Relaxed structures from a DFT study of these cases:
- an O vacancy with added F near the interface of amorphous Hf0.5Zr0.5O2 on amorphous SiO2
- an O vacancy near the interface of amorphous Hf0.5Zr0.5O2 on amorphous SiO2

They can include metastable forms and reference structures, such as a clean host or a free molecule. Learned potentials proposed many of the starting structures, and made any amorphous part.

A periodic cell (FHf20O149Si35Zr20, charge +1), relaxed in r2SCAN:
225
Lattice="11 0 0 0 11 0 0 0 24.4819" pbc="T T T"
O 7.054 3.676 0.103
Hf 8.026 7.352 0.136
Si 8.017 2.356 0.195
Zr 3.257 10.732 0.262
O 0.756 8.631 0.467
O 1.186 3.293 0.577
O 7.048 1.228 0.928
Hf 4.315 7.586 0.945
O 9.332 2.789 1.082
Zr 10.607 4.685 1.167
O 1.538 0.234 1.345
O 6.241 7.988 1.269
Hf 10.775 10.222 1.265
O 8.698 5.774 1.373
O 9.046 8.689 1.45
Zr 7.314 10.086 1.521
O 3.959 0.848 1.889
O 3.38 9.235 1.936
O 9.124 0.17 2.024
Zr 2.231 2.135 2.088
O 4.203 3.309 2.444
O 0.577 5.975 2.386
O 3.396 6.696 2.513
Hf 5.688 1.918 2.656
O 7.406 2.957 2.944
O 5.857 10.807 2.924
O 0.244 9.094 3.003
O 0.284 1.713 3.064
Hf 9.317 1.942 3.126
Hf 7.824 4.943 3.055
O 9.797 4.181 3.236
Hf 1.677 7.644 3.337
O 7.631 9.233 3.395
O 1.784 3.681 3.453
O 5.887 5.447 3.506
Zr 3.691 10.474 3.548
Zr 3.862 4.961 3.617
Zr 9.394 8.288 3.561
O 2.607 1.097 3.994
O 8.269 6.635 4.132
O 8.289 0.651 4.427
Zr 0.333 5.068 4.432
O 5.454 1.71 4.636
O 10.948 7.152 4.641
O 2.734 8.809 4.595
O 2.201 6.039 4.696
Zr 6.702 10.23 4.89
Hf 1.168 2.105 5.033
O 4.699 10.243 5.244
O 10.027 2.47 5.25
O 7.562 4.418 5.307
O 3.932 3.949 5.386
O 6.183 8.277 5.438
Zr 6.565 6.312 5.481
O 9.329 9.018 5.515
O 0.343 0.265 5.65
O 4.534 6.359 5.689
O 1.3 3.966 5.912
Zr 9.295 0.425 6.16
O 10.144 5.334 6.174
Hf 4.188 8.431 6.204
Hf 4.525 2.236 6.316
Zr 8.908 3.721 6.557
Zr 9.891 7.334 6.597
O 2.502 1.702 6.651
Hf 2.816 5.253 6.661
O 7.391 10.685 6.765
O 7.922 6.649 7.071
Zr 1.024 10.134 7.135
O 8.474 1.878 7.275
O 0.634 8.126 7.35
O 2.959 9.856 7.26
O 4.966 0.643 7.537
O 6.021 2.931 7.591
O 3.216 7.096 7.608
O 9.995 10.377 7.836
O 3.481 3.772 8.001
O 5.138 8.82 7.955
O 0.074 2.98 8.169
O 1.308 5.546 8.155
Zr 6.849 1 8.278
O 8.826 4.312 8.536
O 5.673 5.763 8.461
Zr 1.921 2.286 8.564
O 1.183 0.343 8.757
O 9.807 6.728 8.942
Hf 4.033 10.476 8.952
Hf 7.708 6.042 9.073
Hf 1.762 7.39 9.077
Zr 10.821 4.629 9.234
Hf 5.194 3.897 9.256
Hf 4.853 7.464 9.376
O 3.491 1.438 9.582
O 6.078 10.515 9.62
O 3.169 8.751 9.682
O 8.498 1.062 9.762
O 6.897 7.732 9.76
Zr 10.262 10.769 9.812
O 0.436 8.858 9.95
O 6.036 2.168 10.139
O 3.342 6.227 10.136
O 6.924 4.516 10.245
O 1.432 3.612 10.395
Hf 8.04 2.855 10.684
O 0.81 6.255 10.732
O 9.048 9.294 10.749
Zr 10.193 7.568 10.816
O 9.859 3.73 10.969
O 4.07 3.807 11.026
Zr 7.03 9.458 10.993
O 10.995 0.994 11.123
F 8.558 6.298 11.089
O 5.139 8.379 11.352
O 3.982 10.713 11.367
Hf 4.255 1.785 11.499
Hf 2.571 5.106 11.571
Hf 0.308 2.706 11.967
Si 4.182 9.365 12.224
O 7.26 10.887 12.32
O 2.44 2.042 12.427
O 7.932 2.403 12.56
O 2.847 8.723 12.89
O 5.461 1.68 13.037
O 9.958 7.295 12.989
O 1.032 4.413 13.137
O 3.482 5.927 13.143
Si 7.003 1.222 13.191
O 7.382 8.224 13.186
O 5.138 9.702 13.529
O 0.36 1.92 13.828
Si 1.902 1.504 13.896
Si 8.494 7.263 13.865
O 2.107 10.928 13.977
O 7.859 5.849 14.245
Si 6.142 8.684 14.259
Si 2.238 9.377 14.253
O 9.705 4.111 14.407
Si 4.339 6.027 14.494
O 5.402 7.288 14.537
Si 10.778 7.54 14.502
O 0.758 8.768 14.457
Si 0.282 4.556 14.602
O 7.41 0.95 14.729
O 5.089 4.596 14.698
O 0.441 6.166 14.906
O 2.803 2.231 14.995
O 9.32 7.857 15.162
Si 8.444 4.691 15.263
O 6.99 9.431 15.417
O 3.132 9.146 15.567
O 7.225 3.769 15.809
O 3.483 6.251 15.869
Si 7.669 10.872 15.883
O 0.763 3.883 15.981
Si 5.605 3.859 16.054
O 9.243 10.912 16.308
O 4.963 2.392 16.356
Si 3.404 1.954 16.468
O 9.154 5.351 16.547
O 3.057 0.434 16.866
O 0.32 1.424 16.958
Si 3.34 9.862 17.013
O 6.942 0.271 17.259
Si 0.928 2.916 17.27
O 5.071 4.755 17.316
Si 4.18 6.125 17.336
Si 10.006 0.657 17.544
O 2.533 2.84 17.515
O 4.847 9.82 17.497
O 5.259 7.289 17.634
Si 8.941 5.697 18.105
O 2.45 9.029 18.066
O 9.153 1.822 18.315
O 7.606 6.523 18.274
Si 6.136 10.323 18.271
O 3.042 6.392 18.461
O 0.187 3.436 18.621
O 10.197 6.565 18.601
Si 6.423 7.456 18.743
O 6.941 8.986 18.698
O 10.35 10.566 18.693
O 8.741 4.34 18.942
Si 2.617 7.823 19.148
Si 9.698 3.079 19.196
O 5.855 0.177 19.603
O 1.208 7.627 19.846
Si 10.669 7.235 19.99
O 5.939 7.021 20.23
Si 9.847 10.198 20.197
O 3.693 8.3 20.277
O 9.848 8.591 20.336
O 8.354 10.741 20.48
Si 6.937 0.461 20.768
O 9.639 2.794 20.8
O 7.147 2.047 20.899
O 10.451 6.159 21.189
Si 4.743 7.491 21.224
O 10.857 10.902 21.259
Si 8.309 2.797 21.738
O 3.929 6.241 21.847
O 7.777 4.273 22.116
O 6.299 10.925 22.142
O 5.402 8.451 22.371
O 1.041 7.494 22.642
Si 0.395 0.312 22.718
O 0.961 1.851 22.726
Si 10.663 6.579 22.746
O 5.188 4.188 22.837
O 2.582 4.09 22.909
Si 3.866 5.114 23.027
O 1.7 10.258 23.038
Si 6.103 9.699 23.142
O 8.515 2.009 23.159
Si 6.685 4.603 23.279
O 9.427 7.447 23.263
Si 1.932 2.795 23.643
Si 1.595 8.642 23.596
O 6.774 6.145 23.665
O 10.822 5.355 23.803
O 7.485 9.327 23.918
O 10.4 10.98 23.919
O 3.171 8.582 23.978
O 3.041 1.784 24.271
O 3.918 5.901 24.436
O 5.215 10.223 24.412

A periodic cell (FHf20O149Si35Zr20, net moment 1 μB), relaxed in r2SCAN:
225
Lattice="11 0 0 0 11 0 0 0 24.4819" pbc="T T T"
O 7.062 3.695 0.071
Hf 8.066 7.35 0.147
Si 8.015 2.377 0.201
Zr 3.297 10.757 0.254
O 1.241 3.274 0.547
O 0.796 8.665 0.472
O 7.059 1.255 0.949
Hf 4.344 7.591 0.919
O 9.339 2.783 1.081
Zr 10.636 4.655 1.147
O 6.264 7.971 1.224
Hf 10.796 10.279 1.243
O 1.573 0.279 1.268
O 8.72 5.801 1.422
O 9.074 8.733 1.377
Zr 7.297 10.085 1.487
O 3.985 0.87 1.891
O 3.391 9.241 1.923
O 9.117 0.147 2.027
Zr 2.255 2.136 2.09
O 0.681 5.913 2.277
O 4.24 3.338 2.491
O 3.452 6.691 2.484
Hf 5.71 1.941 2.727
O 5.851 10.807 2.947
O 0.261 1.656 3.019
O 7.41 3.037 2.957
O 0.296 9.188 2.97
Hf 9.292 1.942 3.11
O 9.835 4.167 3.222
Hf 7.905 5.015 3.162
Hf 1.697 7.663 3.246
O 7.543 9.134 3.292
O 1.751 3.616 3.441
Zr 9.42 8.42 3.51
Zr 3.726 10.463 3.55
O 5.959 5.491 3.578
Zr 3.957 5.018 3.659
O 2.582 1.044 3.973
O 8.346 6.678 4.323
O 8.184 0.683 4.366
Zr 0.399 5.058 4.355
O 0.01 7.157 4.42
O 2.769 8.768 4.556
O 5.396 1.715 4.674
O 2.236 6.016 4.657
Zr 6.729 10.139 4.87
Hf 1.139 2.051 4.999
O 10.006 2.391 5.215
O 4.712 10.2 5.27
O 3.917 3.905 5.391
O 7.615 4.413 5.39
O 9.166 9.274 5.388
O 6.183 8.21 5.491
O 0.302 0.224 5.636
Zr 6.56 6.242 5.627
O 4.512 6.32 5.625
O 1.29 3.908 5.877
O 10.176 5.312 6.043
Zr 9.216 0.424 6.102
Zr 9.789 7.37 6.175
Hf 4.181 8.388 6.189
Hf 4.474 2.205 6.375
Zr 9.031 3.692 6.577
Hf 2.778 5.185 6.618
O 2.445 1.639 6.652
O 7.289 10.724 6.749
O 8.014 6.717 7.103
O 8.398 1.887 7.247
O 0.468 8.117 7.189
Zr 0.899 10.149 7.171
O 2.828 9.703 7.396
O 3.194 7.028 7.516
O 4.88 0.581 7.599
O 5.913 2.918 7.657
O 9.874 10.388 7.799
O 3.425 3.727 8.008
O 5.117 8.752 7.977
O 0.035 3.041 8.146
O 1.229 5.559 8.078
O 5.765 5.766 8.245
Zr 6.779 1.017 8.28
Zr 1.859 2.264 8.549
O 8.823 4.294 8.532
O 0.985 0.422 8.739
Hf 1.693 7.45 8.793
Hf 7.744 6.017 8.982
Hf 4.018 10.356 9.007
Hf 5.094 4.023 9.329
Zr 10.825 4.659 9.321
Hf 4.909 7.379 9.421
O 3.364 1.303 9.59
O 9.661 6.465 9.626
O 3.19 8.511 9.73
O 0.452 8.942 9.729
O 6.074 10.464 9.674
O 8.429 1.123 9.751
Zr 10.129 10.829 9.772
O 6.95 7.59 9.93
O 3.791 5.804 10.033
O 5.958 2.22 10.153
O 6.893 4.617 10.287
O 1.398 3.598 10.403
O 1.112 6.337 10.556
Hf 7.957 2.901 10.69
O 9.074 9.276 10.776
O 9.817 3.707 11.007
Zr 10.493 7.75 10.97
O 3.989 3.657 11.12
Zr 7.04 9.4 11.055
O 10.902 0.943 11.158
O 3.879 10.588 11.341
O 5.117 8.32 11.396
Hf 4.188 1.681 11.473
Hf 2.595 5.099 11.517
Hf 0.281 2.654 11.968
F 8.944 6.571 12.308
Si 4.155 9.304 12.272
O 7.334 10.881 12.311
O 2.368 1.888 12.44
O 7.823 2.437 12.561
O 0.263 7.815 12.765
O 5.401 1.557 13.012
O 0.985 4.38 13.087
O 3.457 5.909 13.119
O 2.893 8.702 13.09
Si 6.964 1.194 13.171
O 7.265 8.198 13.172
O 5.175 9.751 13.494
Si 8.34 7.12 13.715
O 0.297 1.923 13.848
Si 1.821 1.427 13.926
O 1.914 10.85 14.104
Si 0.069 7.587 14.336
Si 6.094 8.697 14.277
O 9.604 4.157 14.37
Si 0.213 4.54 14.541
O 7.686 5.883 14.461
Si 4.291 6.034 14.483
O 5.316 7.319 14.527
Si 2.317 9.358 14.472
O 9.468 7.847 14.579
O 7.373 0.937 14.716
O 5.066 4.618 14.714
O 0.379 6.116 14.857
O 2.762 2.15 15.002
O 1.021 8.627 15.091
Si 8.398 4.688 15.331
O 6.973 9.408 15.438
O 3.433 9.332 15.64
O 0.673 3.837 15.915
O 7.192 3.75 15.884
O 3.436 6.272 15.858
Si 7.615 10.875 15.883
Si 5.572 3.889 16.08
O 9.175 10.917 16.347
O 4.91 2.437 16.377
Si 3.358 1.988 16.491
O 9.172 5.31 16.595
O 3.062 0.503 17.023
O 0.281 1.42 16.976
Si 3.365 9.936 17.141
O 6.829 0.297 17.221
Si 0.866 2.934 17.233
O 5.045 4.808 17.328
Si 4.169 6.185 17.312
O 2.47 2.918 17.481
Si 9.969 0.655 17.566
O 5.268 7.351 17.552
O 4.768 9.847 17.85
O 2.369 9.049 18.047
Si 8.912 5.689 18.136
O 7.571 6.518 18.238
Si 6.168 10.368 18.346
O 9.123 1.819 18.352
O 3.062 6.451 18.461
O 0.133 3.477 18.579
O 10.149 6.579 18.634
Si 6.421 7.508 18.681
O 7.015 9.018 18.653
O 10.315 10.555 18.702
O 8.695 4.345 18.993
Si 2.586 7.864 19.144
Si 9.677 3.092 19.208
O 5.962 0.232 19.671
O 1.19 7.621 19.845
Si 10.654 7.238 20.011
O 5.903 7.097 20.161
Si 9.877 10.203 20.228
O 3.642 8.356 20.284
O 9.851 8.598 20.378
O 8.408 10.762 20.589
O 9.695 2.813 20.814
Si 7.006 0.512 20.852
O 7.206 2.1 20.933
O 10.466 6.152 21.199
Si 4.727 7.547 21.188
O 10.94 10.91 21.227
Si 8.375 2.839 21.767
O 3.949 6.276 21.813
O 7.855 4.321 22.124
O 6.321 10.997 22.209
O 5.41 8.512 22.316
Si 0.453 0.324 22.697
O 1.026 1.858 22.695
O 1.071 7.485 22.659
O 5.237 4.226 22.767
Si 10.691 6.57 22.755
O 2.631 4.101 22.877
Si 3.908 5.136 22.984
O 1.74 10.259 23.02
Si 6.129 9.713 23.14
O 8.552 2.031 23.174
Si 6.723 4.636 23.256
O 9.465 7.445 23.27
Si 2.001 2.796 23.617
O 6.803 6.176 23.636
Si 1.626 8.651 23.596
O 10.834 5.323 23.78
O 10.433 0.005 23.877
O 7.512 9.317 23.883
O 3.206 8.592 23.958
O 3.129 1.785 24.207
O 3.961 5.912 24.395
O 5.265 10.202 24.444

A periodic cell (FHf20O149Si35Zr20, net moment 1 μB), relaxed in r2SCAN:
225
Lattice="11 0 0 0 11 0 0 0 24.4819" pbc="T T T"
O 7.075 3.74 0.075
Hf 8.036 7.367 0.141
Si 8.006 2.404 0.201
Zr 3.313 10.776 0.233
O 0.771 8.736 0.486
O 1.229 3.291 0.551
O 7.022 1.295 0.928
Hf 4.322 7.605 0.918
O 9.32 2.813 1.096
Zr 10.634 4.649 1.168
O 6.241 7.987 1.204
O 1.613 0.284 1.266
Hf 10.806 10.363 1.312
O 9.065 8.77 1.353
O 8.706 5.918 1.544
Zr 7.279 10.119 1.464
O 3.998 0.89 1.885
O 3.414 9.269 1.91
O 9.051 0.18 1.985
Zr 2.246 2.128 2.088
O 0.666 5.91 2.3
O 4.209 3.369 2.513
O 3.436 6.71 2.492
Hf 5.685 1.959 2.729
O 5.869 10.816 2.943
O 0.215 1.517 2.975
O 7.397 3.026 2.996
O 0.233 9.132 2.961
Hf 9.275 1.921 3.127
O 9.826 4.152 3.235
Hf 7.898 4.998 3.242
Hf 1.672 7.659 3.277
O 7.539 9.103 3.262
O 1.63 3.542 3.442
Zr 9.352 8.257 3.365
Zr 3.743 10.468 3.54
Zr 3.979 5.056 3.685
O 5.969 5.491 3.659
O 2.564 1.025 3.951
O 8.215 0.614 4.374
Zr 0.384 5.017 4.383
O 8.366 6.659 4.369
O 10.944 7.141 4.431
O 2.761 8.772 4.541
O 2.199 6.013 4.649
O 5.357 1.71 4.661
Zr 6.736 10.081 4.864
Hf 1.142 1.998 5.02
O 10.028 2.365 5.204
O 4.733 10.166 5.249
O 9.24 9.116 5.272
O 3.894 3.901 5.371
O 7.661 4.418 5.46
O 6.181 8.152 5.496
O 4.472 6.308 5.625
O 0.321 0.178 5.702
Zr 6.53 6.195 5.76
O 1.282 3.89 5.876
Zr 9.24 0.362 6.109
O 10.188 5.342 6.081
Zr 9.818 7.358 6.242
Hf 4.16 8.378 6.19
Hf 4.476 2.215 6.387
O 2.46 1.659 6.635
Zr 9.1 3.645 6.641
Hf 2.772 5.172 6.636
O 7.312 10.665 6.725
O 8.066 6.796 7.13
O 8.422 1.841 7.216
O 0.496 8.004 7.156
Zr 0.865 10.071 7.265
O 2.827 9.706 7.37
O 3.21 7.01 7.542
O 4.892 0.571 7.571
O 5.946 2.902 7.644
O 9.816 10.267 7.777
O 5.121 8.749 7.949
O 3.458 3.713 7.982
O 0.006 3.087 8.095
O 1.257 5.513 8.089
O 5.833 5.764 8.123
Zr 6.792 0.99 8.273
Zr 1.832 2.272 8.537
O 8.807 4.276 8.561
O 0.91 0.493 8.688
Hf 1.708 7.407 8.85
Hf 7.781 6.044 9.005
Hf 4.023 10.347 8.985
Hf 5.12 4.01 9.313
Zr 10.829 4.671 9.345
Hf 4.906 7.359 9.385
O 9.727 6.518 9.503
O 0.521 9.001 9.529
O 3.338 1.273 9.559
O 8.406 1.14 9.727
O 3.207 8.5 9.72
O 6.049 10.469 9.661
Zr 10.123 10.732 9.81
O 6.909 7.562 9.925
O 3.835 5.764 10.002
O 5.951 2.215 10.127
O 6.883 4.632 10.267
O 1.397 3.55 10.377
O 1.151 6.285 10.573
Hf 7.965 2.898 10.659
O 8.939 9.196 10.675
Zr 10.527 7.85 10.941
O 9.83 3.692 11.004
O 3.991 3.624 11.088
Zr 6.992 9.392 11.072
O 10.862 0.883 11.192
O 3.872 10.56 11.328
Hf 4.193 1.651 11.443
O 5.088 8.27 11.379
Hf 2.606 5.062 11.512
Hf 0.283 2.603 11.952
F 9.006 6.553 12.277
Si 4.151 9.273 12.255
O 7.395 10.877 12.303
O 2.376 1.856 12.422
O 7.821 2.446 12.536
O 0.286 7.931 12.742
O 5.415 1.523 12.972
Si 6.986 1.188 13.143
O 1.014 4.341 13.056
O 3.474 5.891 13.099
O 7.286 8.169 13.142
O 2.91 8.684 13.109
O 5.213 9.725 13.442
Si 8.377 7.099 13.669
O 0.314 1.91 13.847
Si 1.838 1.415 13.919
O 1.937 10.841 14.115
Si 6.122 8.676 14.248
Si 0.089 7.61 14.296
O 9.626 4.142 14.362
O 7.713 5.867 14.419
Si 0.235 4.535 14.504
Si 4.306 6.026 14.463
O 5.334 7.307 14.51
Si 2.335 9.348 14.485
O 9.485 7.837 14.552
O 7.386 0.945 14.697
O 5.081 4.611 14.703
O 0.402 6.12 14.761
O 2.78 2.152 14.986
O 1.042 8.612 15.107
Si 8.419 4.689 15.313
O 6.992 9.402 15.405
O 3.458 9.329 15.649
O 3.45 6.27 15.838
O 7.211 3.758 15.879
O 0.696 3.864 15.897
Si 7.613 10.875 15.86
Si 5.589 3.893 16.073
O 4.918 2.446 16.377
O 9.163 10.918 16.36
Si 3.367 1.994 16.48
O 9.183 5.332 16.575
O 3.07 0.508 17.012
O 0.27 1.438 16.956
Si 3.362 9.94 17.147
O 6.79 0.294 17.178
Si 0.868 2.949 17.211
O 5.063 4.82 17.316
Si 4.183 6.196 17.291
O 2.471 2.92 17.468
O 5.281 7.364 17.53
Si 9.969 0.667 17.562
O 4.743 9.846 17.9
O 2.35 9.055 18.041
Si 8.919 5.702 18.119
O 7.585 6.542 18.228
Si 6.161 10.381 18.331
O 9.12 1.827 18.351
O 3.075 6.463 18.441
O 0.129 3.491 18.558
O 10.157 6.578 18.639
O 7.019 9.037 18.636
Si 6.428 7.526 18.664
O 10.338 10.582 18.709
O 8.69 4.355 18.97
Si 2.586 7.867 19.132
Si 9.677 3.107 19.193
O 5.978 0.266 19.645
O 1.204 7.599 19.852
Si 10.662 7.239 20.014
O 5.905 7.118 20.145
Si 9.886 10.216 20.228
O 3.639 8.365 20.273
O 9.873 8.61 20.372
O 8.41 10.765 20.575
Si 7.016 0.527 20.834
O 9.698 2.841 20.804
O 7.216 2.113 20.93
O 10.464 6.165 21.216
Si 4.726 7.558 21.172
O 10.919 10.927 21.256
Si 8.38 2.861 21.76
O 3.956 6.284 21.802
O 7.844 4.339 22.111
O 6.321 0.004 22.184
O 5.401 8.523 22.308
Si 0.443 0.351 22.718
O 1.018 1.885 22.696
O 1.052 7.503 22.695
O 5.228 4.233 22.773
Si 10.671 6.592 22.771
O 2.617 4.125 22.877
Si 3.902 5.152 22.979
O 1.736 10.288 23.021
Si 6.128 9.725 23.12
O 8.555 2.064 23.176
Si 6.716 4.651 23.245
O 9.438 7.467 23.268
Si 1.994 2.819 23.617
O 6.796 6.192 23.622
Si 1.601 8.688 23.614
O 10.785 5.349 23.813
O 10.447 0.055 23.925
O 7.506 9.329 23.87
O 3.188 8.615 23.962
O 3.124 1.813 24.209
O 3.949 5.928 24.389
O 5.275 10.231 24.425

A periodic cell (FHf20O149Si35Zr20, charge -1), relaxed in r2SCAN:
225
Lattice="11 0 0 0 11 0 0 0 24.4819" pbc="T T T"
O 7.068 3.672 0.051
Si 8.027 2.359 0.194
Hf 8.09 7.335 0.155
Zr 3.305 10.75 0.252
O 1.274 3.254 0.531
O 0.813 8.644 0.466
O 7.083 1.23 0.938
Hf 4.356 7.583 0.913
O 9.354 2.756 1.067
Zr 10.642 4.636 1.139
O 1.57 0.29 1.235
O 6.278 7.959 1.213
Hf 10.8 10.259 1.229
O 9.085 8.728 1.339
O 8.741 5.757 1.377
Zr 7.316 10.062 1.484
O 3.988 0.865 1.882
O 3.416 9.239 1.903
O 9.147 0.126 2.058
Zr 2.268 2.138 2.096
O 0.684 5.911 2.24
O 4.255 3.324 2.48
O 3.452 6.679 2.462
Hf 5.726 1.932 2.725
O 7.417 3.043 2.923
O 5.855 10.8 2.942
O 0.275 1.69 3.017
O 0.359 9.241 2.967
Hf 9.294 1.946 3.113
O 9.842 4.156 3.214
Hf 7.924 5.028 3.154
Hf 1.694 7.649 3.225
O 7.557 9.132 3.282
O 1.792 3.637 3.431
O 5.961 5.49 3.525
Zr 3.727 10.454 3.549
Zr 3.966 5.011 3.65
Zr 9.476 8.515 3.553
O 2.582 1.039 3.971
Zr 0.416 5.081 4.331
O 8.351 6.691 4.333
O 8.162 0.709 4.361
O 0.027 7.163 4.383
O 2.794 8.757 4.537
O 5.404 1.721 4.67
O 2.267 6.015 4.661
Zr 6.742 10.142 4.863
Hf 1.13 2.063 4.986
O 9.993 2.379 5.215
O 4.714 10.21 5.269
O 3.934 3.906 5.392
O 7.616 4.399 5.353
O 9.104 9.324 5.44
O 6.186 8.226 5.481
O 0.294 0.227 5.624
O 4.535 6.325 5.612
Zr 6.59 6.253 5.58
O 1.304 3.897 5.875
O 10.178 5.287 6.029
Zr 9.2 0.438 6.105
Zr 9.753 7.362 6.095
Hf 4.194 8.384 6.17
Hf 4.475 2.204 6.367
O 2.446 1.632 6.645
Zr 9.024 3.702 6.558
Hf 2.779 5.188 6.597
O 7.261 10.749 6.756
O 7.988 6.684 7.1
O 0.449 8.133 7.159
Zr 0.886 10.155 7.159
O 8.39 1.902 7.261
O 2.814 9.692 7.391
O 3.202 7.026 7.511
O 4.864 0.587 7.604
O 5.905 2.921 7.663
O 9.873 10.423 7.808
O 3.42 3.728 8.011
O 5.109 8.76 7.976
O 1.222 5.566 8.069
O 0.036 3.036 8.159
Zr 6.773 1.022 8.278
O 5.742 5.76 8.281
Zr 1.862 2.266 8.527
O 8.825 4.298 8.528
O 0.998 0.417 8.747
Hf 1.677 7.465 8.748
Hf 7.732 6.01 8.975
Hf 3.999 10.357 8.994
Hf 5.082 4.025 9.331
Zr 10.821 4.669 9.307
Hf 4.896 7.383 9.412
O 3.359 1.312 9.595
O 9.64 6.46 9.651
O 3.174 8.51 9.726
O 0.441 8.947 9.722
O 6.058 10.467 9.676
O 8.42 1.113 9.761
Zr 10.137 10.829 9.772
O 6.94 7.594 9.924
O 3.785 5.806 10.041
O 5.949 2.219 10.167
O 6.894 4.608 10.292
O 1.396 3.612 10.407
O 1.106 6.348 10.539
Hf 7.958 2.897 10.682
O 9.073 9.276 10.778
O 9.814 3.709 11.006
Zr 10.494 7.748 10.961
Zr 7.037 9.402 11.031
O 3.98 3.661 11.133
O 10.894 0.944 11.173
O 3.867 10.593 11.345
O 5.111 8.324 11.398
Hf 4.191 1.685 11.464
Hf 2.586 5.109 11.502
Hf 0.282 2.662 11.954
F 8.942 6.563 12.318
Si 4.148 9.308 12.268
O 7.317 10.865 12.32
O 2.365 1.883 12.439
O 7.821 2.427 12.556
O 0.259 7.809 12.767
O 5.395 1.556 13.02
O 0.975 4.387 13.087
O 3.444 5.915 13.12
O 2.882 8.709 13.088
Si 6.957 1.189 13.164
O 7.258 8.193 13.171
O 5.159 9.749 13.503
Si 8.335 7.12 13.714
O 0.293 1.94 13.848
Si 1.81 1.428 13.918
O 1.884 10.85 14.112
Si 0.061 7.581 14.334
Si 6.088 8.696 14.269
O 9.593 4.15 14.37
Si 0.203 4.535 14.535
O 7.681 5.885 14.469
Si 4.282 6.037 14.476
O 5.31 7.318 14.53
Si 2.303 9.36 14.467
O 9.461 7.849 14.581
O 7.372 0.939 14.713
O 5.058 4.619 14.712
O 0.36 6.11 14.864
O 2.756 2.139 15.002
O 1.016 8.617 15.094
Si 8.392 4.686 15.329
O 6.969 9.405 15.432
O 3.421 9.338 15.637
O 7.185 3.749 15.882
O 0.667 3.836 15.913
O 3.43 6.27 15.857
Si 7.612 10.872 15.873
Si 5.565 3.889 16.073
O 9.174 10.912 16.34
O 4.905 2.436 16.374
Si 3.354 1.985 16.488
O 9.169 5.3 16.595
O 3.063 0.504 17.035
O 0.281 1.415 16.971
Si 3.363 9.936 17.138
O 6.831 0.293 17.216
Si 0.863 2.931 17.226
O 5.041 4.804 17.325
Si 4.167 6.184 17.306
O 2.467 2.918 17.477
O 5.27 7.347 17.543
Si 9.967 0.65 17.558
O 4.769 9.842 17.841
O 2.37 9.048 18.046
Si 8.914 5.684 18.134
O 7.574 6.517 18.231
O 9.122 1.816 18.34
Si 6.169 10.364 18.339
O 3.063 6.449 18.457
O 0.13 3.473 18.573
O 10.152 6.573 18.627
O 7.014 9.013 18.645
Si 6.421 7.503 18.674
O 10.315 10.549 18.692
O 8.694 4.34 18.991
Si 2.589 7.862 19.141
Si 9.676 3.086 19.203
O 5.964 0.228 19.663
O 1.191 7.619 19.837
Si 10.657 7.23 20.008
O 5.901 7.086 20.149
Si 9.881 10.196 20.221
O 3.648 8.352 20.276
O 9.851 8.591 20.366
O 8.41 10.755 20.573
Si 7.01 0.506 20.847
O 9.701 2.801 20.804
O 7.214 2.093 20.92
O 10.477 6.138 21.187
Si 4.73 7.538 21.184
O 10.947 10.904 21.212
Si 8.382 2.83 21.763
O 3.951 6.264 21.796
O 7.867 4.313 22.112
O 6.325 10.988 22.198
O 5.418 8.507 22.297
O 1.082 7.469 22.647
Si 0.463 0.308 22.689
O 1.037 1.841 22.682
O 5.253 4.222 22.745
Si 10.707 6.543 22.75
O 2.648 4.082 22.855
Si 3.919 5.123 22.972
O 1.743 10.238 23.002
Si 6.139 9.701 23.134
O 8.561 2.016 23.161
Si 6.735 4.63 23.249
O 9.479 7.416 23.259
Si 2.025 2.774 23.603
O 6.813 6.169 23.625
Si 1.639 8.633 23.587
O 10.863 5.288 23.753
O 3.219 8.575 23.942
O 7.523 9.3 23.859
O 10.432 10.988 23.857
O 3.166 1.759 24.153
O 3.973 5.902 24.378
O 5.273 10.189 24.43
